Simulation summary

With DFT (PBEsol), we obtain for AlGa₂AsSb₂ (P3m1) (+1% isotropic strain within the (0001) plane) a lowest optical phonon frequency at Γ (imaginary shown as negative) of 41.02 cm^-1.
Calculations on Ga₂CdO₄ spinel with r2SCAN meta-GGA yield a m_h* (harmonic average over directions) of 1.487 mₑ.
Calculations on NiCoSbI (P3m1) with DFT-LDA yield a density of states within about 0.2 eV of the Fermi energy of 0.797 states/eV per atom and a mean Fermi velocity ⟨v_F⟩ of 2.898 10⁵ m/s.
Calculations on ZrHfSi₂O₈ (I-4m2) (-1.2% uniaxial strain parallel to [100]) with PET-MAD-S 1.6 (machine-learned potential) yield a ΔE vs. the undeformed cell of 1.874 meV/atom and a σ (uniaxial, tension positive) of -4.688 GPa.